Computed values

Compound & Symmetry & System & Theory & Result \\
\hline
niobium nickel silicide Nb$_6$Ni$_{16}$Si$_7$ & No. 225 & (210) surface, without spin polarization & r2SCAN & surface energy 2.7 J/m2 \\
MnFeGa$_2$ intermetallic & No. 139 & - & r2SCAN+rVV10 & largest atomic moment 3.40 μB; magnetisation 0.00 T; size of the spin polarisation at Fermi level 0.00 %; lead of parallel spins over the best other order -39 meV per magnetic atom \\
CuSiPS & No. 160 & - & HSE06+D3 & formation energy -0.4 eV/atom \\
CaGa intermetallic & No. 63 & - & isotropic Eliashberg theory in r2SCAN & superconducting temperature by isotropic Eliashberg theory 1.0 K \\
zirconium nickel germanide Zr$_2$NiGe$_2$ & No. 12 & - & r2SCAN & density 7.61 g/cm³; energy above competing phases 18 meV/atom; cohesive energy 5.59 eV/atom; states at Fermi level 0.57 per eV per atom \\
vanadium molybdenum oxide V$_3$MoO$_6$ & No. 146 & - & r2SCAN+rVV10 & volume 10 Å³/atom \\
CdAlSbTe & R3m & - & r2SCAN & lattice thermal conductivity along a at 300 K by the Boltzmann equation in r2SCAN 9.76 W/(m K); lattice thermal conductivity along b at 300 K by the Boltzmann equation in r2SCAN 9.76 W/(m K); lattice thermal conductivity along c at 300 K by the Boltzmann equation in r2SCAN 7.01 W/(m K); free path beyond which half of the heat is carried at 300 K by the Boltzmann equation in r2SCAN 60.0 nm; mean lattice thermal conductivity with one isotope of each element at 300 K by the Boltzmann equation in r2SCAN 9.03 W/(m K); share of the heat-carrying phonons' scattering that is by four-phonon collisions at 300 K by the Boltzmann equation in r2SCAN 20.0 % \\
Pt$_4$Au$_5$ intermetallic & No. 139 & - & r2SCAN & ratio of the second-greatest to the greatest of the three principal plasma energies 0.89; share of sunlight that a flat surface absorbs 30 %; plasmonic quality −ε1/ε2 at 1550 nm 1.08; reflectance at 1550 nm 84 %; contrast of the reflectance between polarisations at 1550 nm 3 points \\
CaRh2O4 & Pnma & (302) surface & r2SCAN & surface energy 1.9 J/m2 \\
yttrium silicide Y$_3$Si$_2$ & No. 127 & - & optB86b-vdW & magnetic moment 0.0 μB/atom \\
Sr$_2$Mn(OH)$_6$ & No. 14 & - & r2SCAN+U & largest atomic moment 4.20 μB; magnetisation 0.00 T; lead of parallel spins over the best other order -1 meV per magnetic atom \\
BaMg5P4 & P-3m1 & - & r2SCAN & density 2.86 g/cm³; energy above competing phases 31 meV/atom; cohesive energy 3.36 eV/atom \\